First-principles data

PBEsol predicts that tetragonal IrCuAl2 (space group P4/mmm) has a density of electronic states g(E) within roughly 0.2 eV on either side of the Fermi level of 0.267 states/eV per atom and a ⟨v_F⟩ of 7.149 10⁵ m/s.
PBEsol gives trigonal AuCoSn2 (space group P3m1) a density of electronic states g(E) within roughly 0.4 eV on either side of the Fermi level of 0.662 states/eV per atom.
PET-MAD-S 1.6 (machine-learned potential) gives orthorhombic Al3AsSb2 (space group Imm2) (-3% biaxial strain parallel to (001)) a strain energy of 13.52 meV atom⁻¹ and a half-trace of the in-plane stress tensor (compression negative) of -2.741 GPa.
LDA gives HfTiN2 (space group P-6m2) (+2.25% shear strain between [11-20] and [1-100]) a density of electronic states g(E) within roughly 0.2 eV on either side of the Fermi level of 0.283 states/eV per atom.
PBE gives tetragonal Ru2Cu3 (space group I4/mmm) (same cell size and shape as Ru2Al3) an out-of-plane (c-axis) ρλ product of 14.22 10⁻¹⁶ Ω m².
HSE03 gives MgCdHF3 (space group Cmcm) a theoretical band-gap energy of 5.74 eV.
PBE+U predicts that NaCu4CrF12 (space group Cmmm) has a formation energy per atom of -2.20 eV atom⁻¹.
PBE predicts that tetragonal K2IrMoO6 (space group P4/mmm) has a compression modulus of 172 GPa.